Computed values

| Crystal | Symmetry | System | Functional | Result |
|---|---|---|---|---|
| ordered Ge0.5Sn0.5Te | No. 123 | +3% [001]/[110] shear strain | DFT (PBEsol) | reflectance at 589 nm 74.84 %; refractive index at 589 nm 3.275; extinction coefficient at 589 nm 5.813; refractive index at 193 nm 1.500; extinction coefficient at 193 nm 2.158 |
| tetragonal lanthanum vanadate | - | +2% uniaxial strain parallel to [100] | SevenNet-l3i5 (machine-learned potential) | energy relative to the unstrained cell 2.537 meV/atom; uniaxial stress, positive in tension 2.517 GPa |
| AlO3V | No. 12 | parallel magnetic moments | r2SCAN meta-GGA | largest spin moment on one atom 1.860 μB |
| Mn2V3AlS8 | R-3m | - | PET-OMat-S (machine-learned potential) | formation energy -0.8 eV per atom |
| Cd5MgSTe5 | No. 25 | - | PET-OMat-S (machine-learned potential) | lowest optical phonon at the zone centre (negative if imaginary) 25.93 cm⁻¹ |
| As3GaIn4Sb2 | No. 44 | - | DFT (PBEsol) | volume 24 Å³ per atom |
| In2Pb2Po2S3 | No. 164 | ε_biax = +0.8% in the (0001) plane | r²SCAN+rVV10 | strain normal to the (0001) plane -0.818 % |
| Sc2CI2 | R-3m | started as R-3m | SevenNet-l3i5+D3(BJ) (machine-learned potential) | formation energy -1.2 eV per atom |
| AlCTa2 MAX phase | No. 194 | at 5 GPa | DFT (PBEsol) | density of states within about 0.2 eV of the Fermi level 0.330 states/eV per atom |
| CdCu2PbS3Se | No. 1 | - | r²SCAN+D3(BJ) | density of states within about 0.2 eV of the Fermi level 0.288 states/eV per atom |
| VRu2Ga | Pm-3m | - | PET-MAD-S 1.6 (machine-learned potential) | formation energy -0.5 eV per atom |
| InNTi2 | No. 194 | ε_biax = +0.8% in the (10-10) plane | DFT (PBEsol) | density of states within about 0.2 eV of the Fermi level 0.561 states/eV per atom; energy relative to the unstrained cell 1.566 meV/atom; mean in-plane stress, positive in tension 2.376 GPa |
| Fe5GaIn2 | No. 123 | - | r2SCAN meta-GGA | volume 15 Å³ per atom |
| C6H9FO4 | No. 19 | at 6 GPa | evGW@r²SCAN | calculated smallest direct gap 8.458 eV |
| C6MoSi2Ta2W | No. 8 | ε_biax = +1.2% in the (001) plane | HSE06 hybrid DFT | calculated band gap 0.0 eV |
| HfPt4Sb4Zr2 | No. 121 | - | HLE17 | mean electron effective mass 0.29 electron masses |